* O3-type CrNaS₂ (R-3m, no. 166), (11-20) surface, 5.3 Å thin film: DFT-r2SCAN electron affinity 3.94 eV
* cubic HgTe (F-43m, no. 216), (110) surface, 11.5 Å thin film: DFT-PBEsol electron affinity 4.42 eV; vs observed: HgTe (F-43m): electron affinity = 5.5 eV
* wurtzite ZnO (P6₃mc, no. 186), (10-10) surface, 5.6 Å thin film: DFT-PBEsol electron affinity 4.61 eV; vs observed: electron affinity = 4.6 eV (single crystal, (10-10) face, sputtered and annealed, extrapolated to time zero after annealing, ARUPS)
* Ge₂Sb₂Se₅ (P-3m1, no. 164), atomically thin sheet, number of layers: 1: rev-vdW-DF2 electron affinity 4.88 eV
* In₄P₂AsSb (Cm, no. 8), (010) surface, 4.3 Å thin film: DFT-PBE electron affinity 3.37 eV
* SnTiS₄ (Imma, no. 74), (110) surface, 5.1 Å thin film: DFT-r2SCAN electron affinity 5.16 eV
* B₃Al₂As₅ (C2, no. 5), (100) surface, 16.5 Å thin film: DFT-PBEsol electron affinity 3.71 eV
* 4H-SiC (P6₃mc, no. 186), (10-10) surface, d_slab = 10.7 Å, hydrogen termination: rev-vdW-DF2 electron affinity 2.61 eV
* CrTiI₆ (R3, no. 146), atomically thin sheet, number of layers: 1: PBE+D3(BJ) electron affinity 4.71 eV
* HfSeS (Cm), sheet, 2 layers: DFT (LDA) electron affinity 5.35 eV
* Ga₂InN₃ (Cmc2₁, no. 36), (100) surface, 9.9 Å thin film: WC electron affinity 4.72 eV
* SnPbSeTe (P4/nmm), (100) surface, 8.8 Å film: DFT-PBE electron affinity 3.78 eV
* SnHfO₄ (I4₁/amd, no. 141), (101) surface, 9.7 Å thin film: DFT-PBE electron affinity 4.42 eV
* AlYO₃, (11-20)-oriented film, thickness ≈ 11 Å, indices referred to the ordered cell: revTPSS electron affinity 2.29 eV
* chalcopyrite InAgSe₂ (I-42d, no. 122), (110) surface, 10.9 Å thin film: PBE+D3(BJ) electron affinity 4.70 eV
* ZrSiC₂ (P6₃mc, no. 186), (11-20) surface, 8.2 Å thin film: DFT-PBE electron affinity 2.51 eV